Calculated properties

Crystal; Symmetry; Method; Volume [Å³ per atom]
InB3P2Sb2; Cmm2; GGA-PBEsol; 18